{"compound": "Y2O3 glass", "system": "one He atom, at rest in the lowest-energy site of one cell, centered 2.35 Å from the nearest atom of the pristine glass, shortest contact He–Y 2.45 Å", "method": "r2SCAN+rVV10", "remark": "a learned potential made the glass", "q_Bader(He) [e]": -0.04, "largest atomic displacement u_max (glass atoms only) [Å]": 0.15, "ΔE_strain of the amorphous host [eV]": 0.03}